At the r2SCAN+rVV10 level, orthorhombic BNH2F2 [Cmc21, orthorhombic] shows a field gradient Vzz (F) of 14.7 ×10²¹ V/m² and a field gradient's asymmetry (F) of 0.07.